Pt (space group Fm-3m), Se_Pt at the (111) intrinsic stacking fault by r²SCAN (remark: this method missed its lab check; a lower structure may be missing) -> change in fault energy per 1% of sites, estimated for a dilute random solid solution -18.0 mJ/m²